{"compound": "VNb2Mn3", "space_group": "P4/mmm", "system": "with the lattice vectors of TaNb2Mn3", "method": "r2SCAN", "density of states within about 0.2 eV of the Fermi level [states/eV per atom]": 0.309}
{"compound": "TiZr5N6", "space_group": "P4/mmm", "method": "PBEsol", "formation energy [eV/atom]": -1.90}
{"compound": "ordered Ga0.6Al0.4P0.2As0.8", "space_group": "R3m", "system": "under uniaxial strain of -1.6% in the [11-20] direction", "method": "r2SCAN", "energy relative to the unstrained cell [meV/atom]": 2.296, "uniaxial stress, positive in tension [GPa]": -2.080}
{"compound": "La3Sb2Te", "space_group": "P-3m1", "method": "PBEsol", "lowest optical phonon at the zone centre (negative if imaginary) [cm⁻¹]": 71.60, "resistivity from phonons at 300 K (in the basal plane) [μΩ cm]": 24.01, "resistivity from phonons at 300 K (along c) [μΩ cm]": 24.40, "electron-phonon coupling constant λ": 0.200, "electrons' mean free path at 300 K [nm]": 11.33}
{"compound": "MgCu2GeSe4", "space_group": "I-42m", "system": "under uniaxial strain of +1.5% in the [001] direction", "method": "PET-OMat-S (machine-learned potential)", "energy relative to the unstrained cell [meV/atom]": 0.723, "uniaxial stress, positive in tension [GPa]": 0.672}
{"compound": "PbGe3O8", "space_group": "P2/m", "system": "with the lattice vectors of SnGe3O8", "method": "HSE06", "calculated band gap [eV]": 2.55}
{"compound": "ordered Mg0.2Zn0.8S0.6Te0.4", "space_group": "Imm2", "system": "under uniaxial strain of +1% in the [100] direction", "method": "r2SCAN", "lattice constant a [Å]": 4.095, "lattice constant b [Å]": 4.086, "lattice constant c [Å]": 28.40, "density [g/cm³]": 4.453, "mean distance to the nearest neighbour [Å]": 2.440, "shortest distance from Te to its first shell of neighbours [Å]": 2.598}
{"compound": "half-Heusler HfRhBi", "method": "HSE06", "calculated band gap [eV]": 0.76}
{"compound": "CdHg2BeTe4", "space_group": "I-4", "method": "MACE-MPA-0 (machine-learned potential)", "bulk modulus [GPa]": 38}
{"compound": "CsRbCu4V2S8", "space_group": "Pm", "method": "PBEsol", "transverse speed of sound in a polycrystal [km/s]": 1.763, "elastic Debye temperature [K]": 207.0}
{"compound": "CaMg2P2O8", "space_group": "P-3", "method": "r2SCAN", "lowest optical phonon at the zone centre (negative if imaginary) [cm⁻¹]": 90.30, "mean electronic relative permittivity": 2.403, "long-wavelength refractive index (mean over directions)": 1.550, "birefringence (extraordinary less ordinary index)": 0.001}
{"compound": "tungsten diboride (WB2)", "space_group": "R-3m", "method": "PET-OMAD-S (machine-learned potential)", "formation energy [eV/atom]": -0.38}
{"compound": "La2C", "space_group": "P4/mmm", "method": "r2SCAN", "density of states within about 0.2 eV of the Fermi level [states/eV per atom]": 0.720, "mean Fermi velocity [10⁵ m/s]": 3.617, "Drude plasma energy (mean over directions) [eV]": 3.262, "Drude plasma energy (in the basal plane) [eV]": 3.151, "Drude plasma energy (along c) [eV]": 3.474, "resistivity times mean free path, ρλ (mean over directions) [10⁻¹⁶ Ω m²]": 18.32}
{"compound": "BeCuAgGeS4", "space_group": "I-4", "system": "with the lattice vectors of BeCuAgGeSe4", "method": "r2SCAN", "mean distance to the nearest neighbour [Å]": 2.360, "mean distance from the S site to its 4 nearest neighbours [Å]": 2.426}
{"compound": "Re5Ga", "space_group": "Cmmm", "system": "(100) biaxial strain, ε∥ = +3%, ε⊥ = 0", "method": "PBEsol", "density of states within about 0.2 eV of the Fermi level [states/eV per atom]": 1.069, "energy relative to the unstrained cell [meV/atom]": 52.08, "mean in-plane stress, positive in tension [GPa]": 17.53}
{"compound": "CsGeO6I", "space_group": "P312", "method": "LAK", "formation energy [eV/atom]": -1.27}
{"compound": "GeSi6C", "space_group": "P3m1", "system": "+1.5% (0001) biaxial strain", "method": "HSE06", "volume [Å³/atom]": 18.3}
{"compound": "ordered CaTe0.2Se0.8", "space_group": "Immm", "system": "external pressure of 1 GPa", "method": "TASK", "calculated smallest direct gap [eV]": 3.155}
{"compound": "ordered Sc0.5Al0.5N", "space_group": "R3m", "system": "+3% (0001) biaxial strain", "method": "r2SCAN", "lowest optical phonon at the zone centre (negative if imaginary) [cm⁻¹]": 189.4, "mean lattice thermal conductivity at 300 K [W/(m K)]": 50.75, "lattice thermal conductivity across the c axis at 300 K [W/(m K)]": 55.71, "lattice thermal conductivity along the c axis at 300 K [W/(m K)]": 40.83, "mean lattice thermal conductivity at 300 K with a single isotope of each element [W/(m K)]": 50.79}
{"compound": "WMoAgAl9", "space_group": "P312", "method": "PBEsol", "remark": "without LO-TO splitting", "highest zone-center phonon frequency [cm-1]": 378}
{"compound": "Zr2Ru3PtSi3", "space_group": "Amm2", "method": "PBEsol", "formation energy [eV/atom]": -0.83}
{"compound": "Nb2Pt", "space_group": "I4/mcm", "system": "at 6 GPa", "method": "PBEsol", "density of states within about 0.2 eV of the Fermi level [states/eV per atom]": 0.945}
{"compound": "Ta2Pd", "space_group": "I4/mcm", "method": "EAM (force field)", "bulk modulus [GPa]": 224}
{"compound": "Y4ZnGa3", "space_group": "P4/mmm", "method": "r2SCAN", "volume [Å³/atom]": 22.6}